Simulation summary

Within DFT-PBEsol, NiWO4 [P2/c] (remark: not the ground state) is found to have a closest atom–atom distance of 1.814 angstrom. a (001)-oriented clinopyroxene CoSrGe2O6 surface (t_film = 5.3 Å) was studied in HSE12, where its theoretical band gap equals 4.54 eV.